First-principles data

Q: What does r²SCAN-D4//ωB97X-D3(BJ) give for gaseous AsCl2(OiPr) (name: dichloro(isopropoxy)arsine) (remark: not checked against measurements; the ion is at best metastable)?
A: The adiabatic ionisation potential (AIP) is 9.48 eV.

Task: estimate the r²SCAN+rVV10 result for a rearranged form of fluorinated monoclinic HfO2(-111), with F, after adsorbing 1.5 HF per nm² (1.31 nm² cell) (remark: a rebuilt layer, which a real surface needn't reach).
Answer: mean QTAIM (Bader) atomic charge of added H bonded to 1 O 0.66 e and average H–O distance for added H with 1 bonded O neighbours 0.980 Å

Q: What does optB88-vdW//rev-vdW-DF2 give for the formation of Al(CH3CH(CH2)CH3)2Cl* and RuCl3* from Al(CH3CH(CH2)CH3)2* and RuCl4* on the Al/Ru termination of RuAl(110) (remark: the same calculation in rev-vdW-DF2 missed its lab check)?
A: The activation energy E_a (reference: reactants adsorbed separately) is 0.82 eV.

Task: estimate the binary-encounter-Bethe (BEB) theory on G0W0 levels//ωB97X-D3(BJ) result for gaseous SnMe2(OH) (name: hydroxodimethyltin) (remark: not checked against measurements).
Answer: E(σ_max) for electron-impact ionization 70 eV

Q: What does LC-ωPBE-D3(BJ)/SMD//B3LYP-D4 give for the reaction SiF(OH)2(CH3) + H2O2 → SiF(OH)2(OCH3) + H2O in aqueous solution (non-ionized species at 1 mol·L⁻¹ in pure water, solvent not modeled explicitly) (remark: checked against only a few measurements)?
A: The Δ_rG(25 °C) is -319.3 kJ/mol.

Q: What does PBEsol on HSE06 geometries give for the N_O–N_O pair in rutile stannic oxide (charge 0, spin 1, about C2h symmetry, nucleus: N with 3 Sn at 2.10 to 2.11 Å, part of the defect and with the most spin, mean of 2 alike)?
A: The ¹⁴N Fermi contact hyperfine constant is 11.5 MHz, the nitrogen-14 anisotropic hyperfine parameter (A∥ − a)/2 is 18.8 MHz, the quadrupolar coupling constant C_Q for nitrogen-14 is 3.61 MHz and the Voronoi atomic spin population ρ is 0.852 electrons.

Task: estimate the PW6B95-D3(BJ)//ωB97X-D3(BJ) result for the vapor-phase protolysis SnCl2 + CH3C(O)OH -> Sn(CH3C(O)O)Cl + HCl.
Answer: Δ_rH(298 K) -2.6 kJ/mol

Task: estimate the HISS result for the point defect Co_Si in disilicon dinitride oxide (Cmc2_1) (total spin moment of 6 μB in the +1 charge state and 5 μB in the 0 charge state) (remark: such values missed their lab check).
Answer: E(q = +1, R_eq of q = 0) − E(q = +1, R_eq of q = +1) 1.02 eV, Huang–Rhys factor for lattice relaxation after the charge-state change 0 → +1, evaluated in charge state +1 20, effective vibrational energy ħΩ of the charge +1 state along the +1/0 configuration coordinate 43 meV, E(q = 0, R_eq of q = +1) − E(q = 0, R_eq of q = 0) 0.95 eV, Huang–Rhys factor for lattice relaxation after the charge-state change +1 → 0, evaluated in charge state 0 17 and effective vibrational energy ħΩ of the charge 0 state along the +1/0 configuration coordinate 46 meV

Q: What does r²SCAN+rVV10 give for the reaction O-H* + TiCl4 → O-TiCl3* + HCl (first ligand exchange) on AlN(10-10), with one OH on each top Al and one H on each top N (0.93 nm² cell) (remark: other bonds change too)?
A: The final length of the Ti-O bond formed in the reaction is 2.13 Å.

Q: What does rev-vdW-DF2 give for solid Gd(bipy)(C6H9O2)3 (C6H9O2 has SMILES CCC(=O)C=C(C)[O-]) (molecular crystal, space group P21/c, 4 formula units per primitive cell, hypothetical packing copied from the Er analogue)?
A: The average gadolinium–oxygen bond length is 2.350 Å, the average gadolinium–nitrogen bond length is 2.588 Å, the shortest intermolecular oxygen–hydrogen contact distance is 2.28 Å, the shortest intermolecular carbon–hydrogen contact distance is 2.63 Å and the shortest intermolecular C···C distance is 3.25 Å.

Q: What does rev-vdW-DF2 give for Al(CH3)2Cl* → Al(CH3)2* + Cl* on Al-precovered Al/Ni-terminated NiAl(110) (12.8 Al/nm²) (cell cross-section 0.94 nm^2) (remark: this method puts whole depositions too far uphill; an adsorbed state may be short-lived; the surface itself rearranges)?
A: The ΔE of reaction with adsorbates at infinite separation is 0.22 eV.

Q: What does r²SCAN ΔSCF give for an O atom (neighbours Ga at 1.92 Å (which has 3 O), In at 2.19 Å (6 O), In at 2.21 Å (5 O), In at 2.42 Å (6 O); 2.7 Å from the defect) at an O vacancy (charge 0; the missing O was bonded to 2 In and 2 Ga; nearest metals Ga at 1.6 Å, Ga at 1.7 Å, In at 2.6 Å, In at 2.8 Å and Ga at 3.4 Å) in amorphous In-Ga oxide (In:Ga = 2:1) (remark: not checked against measurements; a learned potential made the glass; includes a lasting rearrangement of the glass)?
A: The E_B(O 1s) − ⟨E_B(O 1s, defect-free film)⟩ is 0.55 eV.

Task: estimate the r²SCAN with a full core hole result for an O atom (neighbours Ga at 1.88 Å (which has 5 O), Ga at 2.01 Å (5 O), Zn at 2.02 Å (4 O), Zn at 2.30 Å (4 O)) in Ga-Zn-O in the amorphous phase (Ga:Zn at. ratio 5:1) (quenched, defect-free, sample ID 5, 1 eV broadening applied, energy calibrant: measured ZnO peak) (remark: not checked against measurements; a learned potential made the glass).
Answer: O K-edge XANES peak height (absolute cross section, peak 1 of 3) 1.06 Mb, O K-edge absorption cross section at the 2nd of 3 peaks 0.99 Mb and absolute height of the 3rd of 3 oxygen K-edge absorption peaks 0.57 Mb

Task: estimate the r²SCAN+rVV10//rev-vdW-DF2 result for MoI4 adsorbed on Mo(110) precovered with 10.7 H per nm² (1.12 nm² cell) (remark: the same calculation in rev-vdW-DF2 missed its lab check on clean surfaces; it may split as it lands).
Answer: adsorption energy ΔE_ads (exothermic negative) -5.86 eV

Task: estimate the GGA-PBEsol result for monoclinic (P21/c) ZrO2 with La on 3.12% of the cation sites and V on 3.12% of the cation sites (stress-free, one quasi-random Zr30LaVO64 cell) (remark: not checked against measurements).
Answer: orientationally averaged ε_∞ 5.43

Task: estimate the r²SCAN on HSE06 geometries result for the Zn_Ga–H_i pair in beta-gallia (C2/m) (charge +1, spin 1/2, on the Ga site with 4 O at a mean 1.84 Å, about C1 symmetry, nucleus: Ga with 4 O at 1.81 to 1.91 Å, 1.91 Å from the atom with the most spin) (remark: the isotropic part lacks core polarization; in a test radical the isotropic part was over 25% off the all-electron value).
Answer: A_iso(⁶⁹Ga) -65.6 MHz and ⁶⁹Ga anisotropic hyperfine parameter b (A∥ = a + 2b) -1.26 MHz

Q: What does r²SCAN+rVV10//rev-vdW-DF2 give for the SiH3SiH2–H bond-breaking step Si2H6* → SiH3SiH2* + H* on Si-terminated t-MoSi2(112) with 4.0 PF3 nm⁻² preadsorbed (cell cross-section 1.24 nm^2) (remark: the same calculation in rev-vdW-DF2 missed its lab check on clean surfaces' barriers; the layer has a lower arrangement that the search missed; the surface itself rearranges; counts from the reactant's rearranged layer; the top may be too high, as its layer is in a higher form than the reactant's; the search may have missed a lower arrangement of the layer)?
A: The transition-state energy referenced to the vapor-phase reactant is -0.08 eV.

Q: What does r²SCAN on HSE06 geometries give for vanadium incorporated on the Ti sublattice in anatase titania (charge +2, spin 1/2, about C1 symmetry, nucleus: Ti with 6 O at 1.84 to 2.07 Å, 2.07 Å from the atom with the most spin) (remark: a lower, rearranged state exists)?
A: The Voronoi atomic spin population ρ is -0.025 electrons.

Task: estimate the HSE06-D3(BJ)//r²SCAN+rVV10 result for the reaction O-Sn(iPr)(NMe2)2* + H2O → O-Sn(iPr)(NMe2)(OH)* + HNMe2 (co-reactant's ligand exchange; following O-H* + Sn(iPr)(NMe2)3 → O-Sn(iPr)(NMe2)2* + HNMe2; the grafted Sn is bonded to one O of the surface) on α-cristobalite SiO2(101) with 4.9 single silanols per nm² (1.63 nm² cell) (remark: r2SCAN+rVV10 missed its lab check on barriers).
Answer: E_act (adsorbed reactants → TS) 0.23 eV, E(TS) − E(separated reactants) -0.45 eV, transition-state energy relative to the adsorbed products 0.22 eV and overall barrier E_b (biggest climb from any state to a downstream state, up to and including desorption) 0.59 eV

Task: estimate the rev-vdW-DF2 result for Cl diffusion along the coincidence interface of Rh(111) with two sheets of graphene (13:16 coincidence cell, 13.9° rotation, graphene strained -1.6% and -1.6%) (remark: the same calculation in r2SCAN missed its lab check; an idealized interface).
Answer: activation energy for migration of the Cl–vacancy pair on Rh sites along [-101] 1.33 eV, activation energy for migration of the Cl–vacancy pair on Rh sites along [1-21] 1.33 eV, Cl interstitial/interstitialcy migration energy, [-101] direction 0.64 eV and Cl interstitial/interstitialcy migration energy, [1-21] direction 0.64 eV

Task: estimate the r²SCAN+rVV10 result for the band of the N-H stretch of weakly hydrogen-bonded NH bonded to two Si (one mode per cell) at the reacting site after the step N-H* + N-HfCl3* → (N)2HfCl2* + HCl (earlier: HfCl4 binds at N-H and loses Cl as HCl) on β-Si3N4(0001) with 6.0 NH2 and 6.0 NH per nm² (1.5 nm² cell) (remark: such values missed their lab check in r2SCAN+rVV10; the product may have lower forms).
Answer: harmonic frequency 3437 1/cm and harmonic wavenumber with deuterium substituted for hydrogen 2511 1/cm

Q: What does HSE give for the point defect Mg_Ge in α-quartz germanium oxide (P3_121) (charge -1, spin 1/2, about C2 symmetry, nucleus: O with 1 Ge at 1.74 Å and 1 Mg at 1.96 Å, with the most spin, mean of 2 alike)?
A: The principal component of A(¹⁷O) with the smallest absolute value is 36.3 MHz, the ¹⁷O A-tensor eigenvalue of intermediate magnitude is 37.4 MHz, the ¹⁷O principal hyperfine coupling constant (largest in magnitude) is -189 MHz and the core-polarisation term of the isotropic ¹⁷O HFCC is 64.4 MHz.

Q: What does ωB97X-D3(BJ) give for the gas-phase protolysis HfI4 + (CH3)3CNH2 → Hf((CH3)3CNH)I3 + HI?
A: The r(Hf–I) of the reacting bond in the first reactant is 2.64 Å, the BO_Mayer(Hf–I) of the reacting bond in reactant 1 is 1.26, the Hirshfeld atomic charge on hafnium in reactant 1 is 0.39 e, the H–N bond length (reacting bond, second reactant) is 1.02 Å and the H–N Mayer bond order in the second reactant (reacting bond) is 0.99.

Task: estimate the r²SCAN+rVV10 result for the band of the Al-O stretch of OH bonded to two Al (the higher in wavenumber of 2 such; 3 modes per cell) at the reacting site after the step O-H* + Hf(MeCp)2Me(OMe) → O-Hf(MeCp)2(OMe)* + CH4 on hydroxylated α-Al2O3(0001), with 15.3 bridging OH per nm² (1.4 nm² cell) (remark: the product may have lower forms).
Answer: ⟨d⟩ of the stretching bonds 1.791 Å, axial component of the bond's Cartesian interatomic force constant 12.5 eV/Å² and relative contribution of the named vibration to the band 51 %